Computed values

| formula | space group | case | theory | formation energy [eV] |
|---|---|---|---|---|
| BaRh6Ge4 | P-6m2 | neutral rhodium-site vacancy (12-fold site), 33-atom supercell, referenced to the pure elements | SevenNet-l3i5 (machine-learned potential) | 0.56 |